Relaxed structures from a DFT study of gaseous TaCl5(NCMe); name: (acetonitrile)pentachlorotantalum

They can include metastable forms and fragments. An ion may have rearranged or come apart. Learned potentials proposed many of the starting structures.

The anion of TaCl5(NCMe) (2 C, 5 Cl, 3 H, 1 N and 1 Ta atoms, charge -1, doublet), relaxed in ωB97X-D3(BJ):
12
pbc="F F F"
Ta 1.055 -0.868 1.529
Cl -0.252 0.438 3.096
Cl 2.272 -2.092 -0.173
Cl -0.746 -2.408 1.333
Cl 2.475 1.003 1.181
Cl 2.248 -1.93 3.263
C -1.43 1.179 -2.075
C -0.673 0.588 -0.982
N -0.083 0.116 -0.127
H -0.817 1.203 -2.976
H -2.321 0.577 -2.26
H -1.728 2.194 -1.809

The anion of TaCl4(NCMe) (2 C, 4 Cl, 3 H, 1 N and 1 Ta atoms, charge -1, singlet), relaxed in ωB97X-D3(BJ):
11
pbc="F F F"
Ta 0.638 -1.244 -0.279
Cl 1.088 -3.597 0.237
Cl 1.22 -0.764 1.96
Cl -1.456 -2.093 -1.004
Cl 2.748 -1.151 -1.318
C -0.93 1.745 0.387
C -0.217 0.62 -0.27
N 0.275 0.446 -1.409
H -0.507 1.919 1.379
H -1.977 1.459 0.525
H -0.882 2.659 -0.211
